We ran r²SCANh on ordered Sn0.1Si0.9 [Cm] (remark: doubtful: the k-points may have missed a band edge, or a crossing of bands) and found that its calculated largest gap near EF is 0.818 eV and its calculated HOMO-LUMO gap is 0.818 eV.
We ran r²SCAN on a neutral Ru antisite on the Y site (Ru_Y) in Ru4YLa [F-43m] (24-atom cell) and found that its density of states within about 0.4 eV of the Fermi energy is 1.366 states/eV per atom.
We ran evGW0@PBEsol on CrInScO6 [Fmm2] and found that its median energy of optical transitions is 8.411 eV.
When lead(IV) oxide [Pnma] is calculated with LDA, the density of states within about 0.4 eV of the Fermi energy is 0.555 states/eV per atom.
When Sn3Sr2O8 (1 1 0) [C2/m] (16.7 Å film) is calculated with HSE06, the mean nearest-neighbour (NN) spacing is 2.095 angstrom, the film thickness t from the outermost nuclear positions is 15.11 angstrom and the separation of the closest pair of atoms is 1.913 angstrom.
When CoPdB2 [P21/c] is calculated with GGA-PBEsol, the mean atomic volume is 8.9 Å³/atom.
When Se replacing P (Se_P) in La8SbP3Te4 [R-3m] (1 in 6) is calculated with r²SCAN, the density of states within about 0.4 eV of the Fermi energy is 0.438 states/eV per atom.
We ran PBEsol+DMFT on V2Pt9Au [P4/mmm] and found that its highest long-lived on-site d-electron moment in the paramagnetic (PM) phase is 0.859 μB and its largest equal-time local magnetic moment of any d shell is 2.022 μB.